Calculated properties

compound; space group; case; theory; computed band gap [eV]; measured
willemite-II Si₃N₄; #220; -2% equibiaxial strain in (001); DFT (PBEsol); 3.89; unstrained Si3N4 (amorphous): band gap = 5.0 eV (stoichiometric)
GeSi3; R3m; -; DFT (LDA); 0.47; -
intermetallic MnMg₂In; #225; -; DFT (r2SCAN); 0.00; -
ordered MoSi₀.₅Ge₁.₅; #6; -; DFT (PBE); 0.00; -
rock salt SnTe; -; -; hybrid DFT (HSE06); 0.23; band gap = 0.3 eV (NaCl type)
intermetallic Ni₂Ag₃Cu₂Ga; #47; at 3 GPa; DFT (PBEsol); 0.00; -
TiSiC₂; #156; -; PBE0; 2.18; -
ordered CdS₀.₈Se₀.₂; #160; (101̄0) plane strained biaxially by +1.6%, remaining dimensions unchanged; DFT (PBEsol); 0.54; -
ordered CdS₀.₇₅Se₀.₂₅; #6; -; HSEsol; 1.79; -
BeZnSeTe; #156; +1.5% equibiaxial strain in (0001); optB88-vdW; 1.37; -
LaLuAl₂O₆ (lanthanum lutetium aluminum oxide); #164; at 5 GPa; DFT (PBE); 3.74; -
tetragonal BaO2; I4/mmm; -2% biaxial strain in the (110) plane; HSE06@PBE; 3.91; -